compound & case & method & remark & binding energy (positive if bound) relative to a free NH radical (Fermi level at the VBM of β-Ga2O3) [eV] \\
\hline
interfacial O-vacancy–NH complex at the amorphous SiO2/β-Ga2O3(-201) interface & depth 1.0 Å in β-Ga2O3 (from interface 1) & HISS & one site in one model; the passivant doesn't stay bonded at the defect; includes a wider rearrangement of the stack; an unsure charge correction; not checked against measurements & 11.73 \\